Simulation summary

According to DFT-PBEsol, NiPd3InBi in P3m1 has a density of states within about 0.2 eV of the Fermi level of 0.578 states/eV per atom.